First-principles data

ωB97X-D3(BJ) gives gaseous Fe(cod)⁺ (quartet, cation of: (1,5-cyclooctadiene)iron) a shortest Fe-C distance (center to ligand) of 2.143 Å and a longest Fe-C distance (center to ligand) of 2.163 Å.